crystal  space group  case  method  remark  result
YLaInSn  F-43m  -  LAK  -  density of states within about 0.2 eV of the Fermi level 0.789 states/eV per atom; mean Fermi velocity 4.273 10⁵ m/s
RbNaLi2Te2  P4mm  -  PET-OMat-S (machine-learned potential)  -  volume 31.0 Å³ per atom
V2Se  P4/nmm  on the lattice of Ta2Se  rev-vdW-DF2  -  density of states within about 0.2 eV of the Fermi level 0.930 states/eV per atom
Sr-Ru-Ir compound Sr8RuIr3  Pm-3m, No. 221  +1% uniaxial strain along [111]  SevenNet-0 (machine-learned potential)  -  energy relative to the unstrained cell 0.152 meV/atom; uniaxial stress, positive in tension 0.148 GPa
lanthanum manganese silicide (LaMnSi2)  Cmcm, No. 63  -  DFT-PBEsol  without LO-TO splitting  highest zone-center phonon 411 cm⁻¹
CuNb2CS2  P3m1, No. 156  -  DFT-PBEsol  -  resistivity times mean free path, ρλ (along c) 74.54 10⁻¹⁶ Ω m²
RbGeH3  P21/m, No. 11  -  DFT (LDA)  -  calculated band gap 2.07 eV
titanium molybdenum nitride (TiMoN)  P4/nmm, No. 129  -  DFT-r2SCAN  -  lowest optical phonon at the zone centre (negative if imaginary) 141.1 cm⁻¹
Sc-Ru-Ir compound Sc2RuIr  Fm-3m, No. 225  -  DFT-HSE06  -  formation energy -1.03 eV per atom
Mo3TiCN3  Pm-3m, No. 221  -  DFT-r2SCAN  -  density 8.085 g/cm³; mean distance to the nearest neighbour 2.155 Å; lattice constant a 4.310 Å; mean distance from the Mo site to its 6 nearest neighbours 2.155 Å
ordered Mg0.4Hg0.2Zn0.4Te  R3m, No. 160  -  DFT-r2SCAN  -  volume 32.0 Å³ per atom
Al3AgLa2CaGe2  Amm2, No. 38  -  DFT-PBEsol  without LO-TO splitting  highest zone-center phonon 264 cm⁻¹